First-principles data

## a-HfO2 (6.7 OH/nm²), reaction O-[C5H10F3Si]* + Hf(NMe2)4 → O-Hf(NMe2)3* + [C5H10F3Si]NMe2 (Hf(NMe2)4 = tetrakis(dimethylamido)hafnium) at a full inhibitor layer of (dimethylamino)dimethyl(3,3,3-trifluoropropyl)silane (bound by SiMe2(C2H4CF3)(NMe2) + H* → SiC5H10F3* + C2H7N; 1.7 per nm²), lateral cell area: 1.19 nm²
optB88-vdW//r2SCAN+rVV10 results
remark: not checked against measurements; one patch of a glass that a learned potential made; other bonds change too
energy change of reaction from isolated reactants to adsorbed products: -0.96 eV
ΔE, separated reactants → separated products: -0.31 eV

## bare TiN(100), reaction Ru(EtCp)(NC4H4) → Ru(EtCp)* + NC4H4* (Ru(EtCp)(NC4H4) = (ethylcyclopentadienyl)(pyrrolyl)ruthenium), 1.16 nm² cell
r2SCAN+rVV10 results
remark: not checked against measurements
reaction energy with the products still adsorbed and the surface annealed, referenced to the separated reactants: -2.56 eV

## bare W(110) surface, reaction WOCl4 → WOCl3* + Cl* at a full inhibitor layer of butanethiol (bound by BuSH → C4H9S* + ½ H2; 6.1 per nm²), less one molecule per cell,, lateral cell area: 1.48 nm²
optB88-vdW//r2SCAN+rVV10 results
remark: not checked against measurements; the inhibitors move aside, over an unknown barrier; the reference layer relaxed to a lower form
energy change of reaction from isolated reactants to adsorbed products: -1.76 eV

## a-SiO2 (4.1 OH/nm²), reaction O-[C4H12NSi]* + Mo(NMe2)4 → O-Mo(NMe2)3* + [C4H12NSi]NMe2 (Mo(NMe2)4 = tetrakis(dimethylamido)molybdenum) at a full inhibitor layer of bis(dimethylamino)dimethylsilane (bound by SiMe2(NMe2)2 + H* → SiC4H12N* + C2H7N; 2.1 per nm²), lateral cell area: 1.45 nm²
rev-vdW-DF2//r2SCAN+rVV10 results
remark: not checked against measurements; its electronic state is in doubt; one patch of a glass that a learned potential made; the slab has a lower form
energy change of reaction from isolated reactants to adsorbed products: 1.24 eV